Computed values

C at an interstitial site near the interface between (1-100)-oriented 4H-SiC and its SiO2 overlayer, 1.1 Å into the amorphous SiO2 from interface 1, bonded to 1 C + 1 O at charge +2, bonded to 1 O + 2 Si at charge -2 by HSE06 hybrid DFT (remark: one site in one model; the defect moves or rebonds away from this site) → net spin magnetic moment in charge state -2 0.00 Bohr magnetons, length of the shortest bond formed by the C atom, with O, charge state -2 1.213 Å, IAO charge of the C atom, charge state -2 -0.14 e
interstitial H atom in the vicinity of the a-SiO2/a-InGaZnO4 interface, 1.9 Å inside a-InGaZnO4 from interface 2, coordinated by 1 O (q = +1) or 1 Zn (q = -1) by HSE06 hybrid DFT (remark: one site in one model) → net spin magnetic moment in charge state +1 0.00 Bohr magnetons, length of the shortest bond formed by the H atom, with O, charge state +1 0.992 Å, IAO charge of the H atom, charge state +1 0.37 e
defect complex of an oxygen vacancy and an added sulfur atom near the a-Al2O3/a-InGaZnO4 heterointerface, in the amorphous InGaZnO4, 6.4 Å away from interface 1 by HSE06 hybrid DFT (remark: one site in one model; its depth differs with its charge) → net spin magnetic moment in charge state +1 1 Bohr magnetons, length of the shortest bond formed by the S atom, with O, charge state +1 2.086 Å, IAO charge of the S atom, charge state +1 -0.45 e, largest atomic Hirshfeld spin population, on O, charge state +1 0.36 Bohr magnetons